Computed values

| crystal | space group | system | theory | remark | result | experimental value |
|---|---|---|---|---|---|---|
| ordered Sc0.5In0.5N | P3m1 | - | r2SCAN | - | electron band mass 0.22 mₑ | - |
| VWSi4 | C2/m | (110) surface, 8.8 Å film | r2SCAN | - | calculated energy band gap 0.00 eV | - |
| InGaTe2 | P4/mmm | neutral In vacancy, 32-atom cell, from the pure elements | PBE | - | ΔEf 0.57 eV | - |
| TiMoGeSi3 | C2 | - | PBE | - | DOS near EF (about ±0.2 eV) 0.410 states/eV per atom | - |
| ZrTiGeSi3 | C2 | - | PET-OMat-S (machine-learned potential) | - | ΔEf -0.49 eV/atom | - |
| GeSi4 | Cm | neutral Ge vacancy (site 2 of 2), 30-atom cell | PBEsol | - | average outward relaxation of the first-neighbor shell around the defect -0.392 Å; maximum displacement of a host atom from its unrelaxed position 0.652 Å | - |
| PtAuSn8 | C222 | - | PET-OMat-S (machine-learned potential) | - | average volume per atom 25.7 Å³ per atom | - |
| ordered WS1.5Se0.5 | P3m1 | H_i[0] center, 24-atom supercell, referenced to the pure elements | MS2 | doubtful: it includes the strain energy of another functional's geometry | ΔEf 1.77 eV | - |
| NbP | I41md | neutral Nb vacancy, 36-atom cell, P-rich | PBE | doubtful | ΔEf 2.40 eV | - |
| Hf4C3N | Pm-3m | - | PET-MAD-S 1.6 (machine-learned potential) | - | average volume per atom 12.3 Å³ per atom | - |
| TiNbRu4Al2 | R-3m | V_Ti[0] center, 32-atom supercell, referenced to the pure elements | PBEsol | - | ΔEf 5.22 eV | - |
| Al2In4P2As3Sb | P1 | - | r2SCAN | - | mean In–neighbor distance (4 nearest neighbors) 2.653 Å | - |
| GaPO4 (100) surface | I-4 | slab thickness = 4.9 Å | PBE0@PBE | - | valence band maximum below the vacuum level 9.96 eV | - |
| alpha-WB (110) surface | I4_1/amd | slab thickness = 5.5 Å | PET-OMAD-S (machine-learned potential) | - | E_surf 2.77 J/m² | - |
| Pb4SnSe5 | C2/m | neutral Se vacancy (site 1 of 3), 30-atom cell, from the pure elements | PET-MAD-S 1.6 (machine-learned potential) | - | ΔEf 2.50 eV | - |
| MnPd | Pm-3m | - | LDA | - | maximum site-projected spin moment 3.543 μ_B | MnPd (P4/mmm): ordered moment = 4.4 μB (for Mn, neutron diffraction) |